Si(100)-(2×1) surface with every surface dimer terminated by one H per atom, etch step H2O2(g) → H2O (near the surface, with no covalent bond to it) + O (on its neighbour Ge and a further Si), with the surface's Ge-Si parted (the first reaction of H2O2 near the Si-Ge back bond of (*Ge)(*Si)(*SiH)SiH; Ge in place of one of the site's Si neighbours), 1.18 nm² slab cell by HSE06-D3(BJ)//r2SCAN+rVV10 with a ωB97M-V cluster correction (remark: not checked against measurements) → E_ads before reaction (negative = bound) -0.27 eV, reaction energy from the separated reactants to the product -4.26 eV
bare Si0.5Ge0.5(100), with buckled dimers (p(2×2)), etch step CCl4(g) → CCl2 (near the surface, with no covalent bond to it) + Cl (on 1 Ge) + Cl (on 1 Si) (CCl4 breaking its C-Cl bond), A_cell = 1.22 nm² by RPBE//r2SCAN+rVV10 (remark: not checked against measurements; one random arrangement of the alloy) → adsorption energy E_ads before reaction (negative = exothermic) 0.27 eV, reaction energy from separated reactants to product -1.09 eV
β-Si3N4(0001) with NH2 and NH coverages of 6.0 and 6.0 nm⁻², etch step (*N)2(*NH)SnF + H2O(g) → (*N)2SnF(OH)···*NH2 (H2O adding across the Sn-N back bond (to *NH); Sn in place of the reacting Si atom), A_cell = 1.50 nm² by HSE06-D3(BJ)//r2SCAN+rVV10 with a ωB97M-V cluster correction (remark: not checked against measurements) → adsorption energy E_ads before reaction (negative = exothermic) -0.46 eV, reaction energy from separated reactants to product -0.80 eV
clean (111) surface of copper, etch step HCl(g) → Cl (on 3 Cu) + H (on 3 Cu) (HCl breaking its H-Cl bond), 0.88 nm² slab cell by rev-vdW-DF2//r2SCAN+rVV10 (remark: not checked against measurements) → E_ads before reaction (negative = bound) -0.17 eV, reaction energy from the separated reactants to the product -1.22 eV
low-cristobalite SiO2(101) carrying 4.9 single silanol (≡Si–OH) sites per nm², etch step (*O)2SiF2 + CH3F(g) → (*O)SiF3 + *OCH3 (CH3F breaking the Si-O back bond; once the site has reacted with 1 HF), A_cell = 1.63 nm² by HSE06-D3(BJ)//r2SCAN+rVV10 (remark: not checked against measurements) → adsorption energy E_ads before reaction (negative = exothermic) -0.42 eV, reaction energy from separated reactants to product -0.20 eV
Ru(0001) with an ordered (2×2) adlayer of hcp-site O at θ = 1/4, reaction Ru(dmbd)(CO)3 → C9H9O3Ru* + H* (dissociative adsorption; dmbd = 2,3-dimethylbutadiene), in-plane supercell area 1.01 nm² by rev-vdW-DF2//r2SCAN+rVV10 (remark: not checked against measurements) → E_ads before reaction (negative = bound) -3.09 eV, reaction energy relative to the separated reactants -1.57 eV
F-terminated m-HfO2(-111) (18.3 F nm⁻²), ligand transfer F* + B(CH3)3 → CH3* + BF(CH3)2, which hands CH3 to a top Hf atom (originally bonded to 5 F and 3 O), 1.31 nm² slab cell by ωB97M-V//r2SCAN+rVV10 (remark: not checked against measurements; the starting site has a lower form; the surface is metastable, as it has a lower form) → E_ads before reaction (negative = bound) -0.43 eV, reaction energy at infinite separation of both reactants and products 0.69 eV, energy of reaction from the isolated reactants to the adsorbed products, without desorption 0.60 eV, E_des of the gaseous product 0.09 eV
4H-SiC(0001) surface with each topmost Si atom terminated by one H atom, etch step (*C)3SiH + CF3(g) → (*C)3Si• + CHF3(g) (CF3• taking H), A_cell = 0.98 nm² by rev-vdW-DF2//r2SCAN+rVV10 (remark: not checked against measurements; on the hexagonally stacked one of this polytype's two terraces) → adsorption energy E_ads before reaction (negative = exothermic) -0.16 eV, energy of reaction for infinitely separated reactants and products -0.76 eV, ΔE_rxn from isolated reactants to adsorbed products (before desorption) -0.92 eV, desorption energy of the gas-phase product 0.15 eV
uncovered Si0.75Ge0.25(001) growth surface with 2×1 surface symmetry, reaction AsH3(g) → AsH2* + H* (dissociative adsorption) at the two atoms of one dimer (bare Si and bare Si), in-plane supercell area 2.41 nm² by RPBE//r2SCAN+rVV10 (remark: not checked against measurements; one random arrangement of the alloy) → E_ads before reaction (negative = bound) -0.42 eV, reaction energy relative to the separated reactants -1.82 eV
hydrogen-terminated Ge(111) surface, reaction GeH2(g) + H* → GeH3* (insertion in a surface bond) at a surface Ge atom, in-plane supercell area 1.25 nm² by rev-vdW-DF2//r2SCAN+rVV10 (remark: not checked against measurements) → E_ads before reaction (negative = bound) -0.75 eV, reaction energy relative to the separated reactants -2.13 eV
clean AlN(10-10), reaction AlCl3(g) → AlCl2* + Cl* (dissociative adsorption; AlCl2 goes to the N atom and Cl to the Al atom) at two bonded surface atoms (bare Al and bare N), 1.23 nm² cell by r2SCAN+rVV10 (remark: not checked against measurements) → E_ads before reaction (negative = bound) -4.28 eV, reaction energy relative to the separated reactants -4.38 eV
H-covered diamond(001)-2×1, reaction H(g) + H* → H2(g) (abstraction by a radical) at a surface C atom, in-plane supercell area 1.01 nm² by r2SCAN+rVV10 (remark: not checked against measurements) → E_ads before reaction (negative = bound) -0.09 eV, E_rxn (separated products vs. separated reactants) -0.09 eV, energy of reaction from isolated reactants to adsorbed products, before any product desorbs -0.16 eV, product desorption energy 0.06 eV
fluorinated α-phase Al2O3(0001) with 15.3 F per square nanometre, ligand transfer F* + SiCl4 → Cl* + SiFCl3, which hands Cl to a top Al atom (originally bonded to 3 O and 3 F), 1.37 nm² slab cell by ωB97M-V//r2SCAN+rVV10 (remark: not checked against measurements) → E_ads before reaction (negative = bound) -0.35 eV, reaction energy ΔE = E(separated products) − E(separated reactants), lowest-energy surface structure found 0.55 eV
glassy HfF4, ligand transfer F* + SiHCl(CH3)2 → Cl* + SiHF(CH3)2, which hands Cl to a top Hf atom (originally bonded to 6 F), 1.39 nm² slab cell by RPBE//r2SCAN+rVV10 (remark: not checked against measurements; one site of one small amorphous model) → E_ads before reaction (negative = bound) 0.17 eV, reaction energy at infinite separation of both reactants and products 0.00 eV, energy of reaction from the isolated reactants to the adsorbed products, without desorption 0.24 eV, E_des of the gaseous product -0.24 eV
bare Al(111), etch step NF3(g) → F (on 1 Al) + NF2 (on 2 Al) (NF3 breaking its N-F bond), 1.10 nm² cell by r2SCAN+rVV10 (remark: not checked against measurements) → E_ads before reaction (negative = bound) -0.12 eV, reaction energy from the separated reactants to the product -3.97 eV
fluorinated wurtzite ZnO(10-10) with 11.9 F/nm², ligand transfer F* + Hacac → acac* + HF, which hands acac to a top Zn atom (originally bonded to 4 F and 1 O), 1.34 nm² slab cell by r2SCAN+rVV10 (remark: not checked against measurements; the surface is metastable, as it has a lower form) → E_ads before reaction (negative = bound) -1.28 eV, reaction energy at infinite separation of both reactants and products -0.55 eV, energy of reaction from the isolated reactants to the adsorbed products, without desorption -0.82 eV, E_des of the gaseous product 0.26 eV, reaction energy ΔE = E(separated products) − E(separated reactants), lowest-energy surface structure found -0.81 eV
bare bixbyite In2O3(111) surface, ligand transfer O* + Hacac → O-H* + acac*, which hands acac to a top In atom (originally bonded to 5 O), 1.78 nm² slab cell by HSE06-D3(BJ)//r2SCAN+rVV10 (remark: not checked against measurements) → E_ads before reaction (negative = bound) -1.40 eV, reaction energy from the separated reactants to the product -1.83 eV, reaction energy (from the separated reactants to the product, in the surface's lowest form found) -2.15 eV
amorphous Ta2O5 with 4.7×10¹⁴ OH/cm², reaction O-H* + ZrCp(NMe2)3 → O-Zr(C5H5)(NMe2)2* + HNMe2 (first ligand exchange), in-plane supercell area 1.27 nm² by rev-vdW-DF2//r2SCAN+rVV10 (remark: not checked against measurements; one patch of a glass that a learned potential made) → E_ads before reaction (negative = bound) -1.31 eV, E_rxn (separated products vs. separated reactants) -1.68 eV, reaction energy for the lowest-energy site found, between separated reactants and separated products -1.77 eV, energy of reaction from isolated reactants to adsorbed products, before any product desorbs -2.53 eV, product desorption energy 0.85 eV
clean α-MoO3(010) surface, ligand transfer O* + NbCl5 → O-NbCl4* + Cl*, which hands Cl to a top Mo atom (originally bonded to 6 O), 1.29 nm² slab cell by r2SCAN+rVV10 (remark: not checked against measurements; the slab may be too thin) → E_ads before reaction (negative = bound) -0.82 eV, reaction energy from the separated reactants to the product 0.44 eV
GaF3(01-12) at its fivefold site, ligand transfer F* + BCl3 → Cl* + BFCl2, which hands Cl to a top Ga atom (originally bonded to 5 F), 2.01 nm² cell by RPBE//r2SCAN+rVV10 (remark: not checked against measurements) → E_ads before reaction (negative = bound) 0.14 eV, energy of reaction from the isolated reactants to the adsorbed products, without desorption 0.25 eV
fluorinated anatase TiO2(101), with 10.3 F per nm², ligand transfer F* + SiCl4 → Cl* + SiFCl3, which hands Cl to a top Ti atom (originally bonded to 4 O and 2 F), 1.16 nm² cell by rev-vdW-DF2//r2SCAN+rVV10 (remark: not checked against measurements) → E_ads before reaction (negative = bound) -0.28 eV, reaction energy at infinite separation of both reactants and products -0.30 eV, energy of reaction from the isolated reactants to the adsorbed products, without desorption -0.55 eV, E_des of the gaseous product 0.25 eV
bare tetragonal SrTiO3(001), SrO-ended, etch step *Sr + *OH + HF(g) → *Sr-F + H2O(g) (HF turning OH into H2O, with its F going to Sr; once the site has reacted with 1 HF), 1.21 nm² cell by HSE06-D3(BJ)//r2SCAN+rVV10 (remark: not checked against measurements) → E_ads before reaction (negative = bound) -1.18 eV, reaction energy at infinite separation of both reactants and products -0.33 eV, energy of reaction from the isolated reactants to the adsorbed products, without desorption -1.33 eV, E_des of the gaseous product 0.99 eV